crystal  symmetry  functional  maximum ρλ over the transport axes [×10⁻¹⁶ Ω m²]
MgAg₄Ga₂  Fddd  r²SCAN  21.3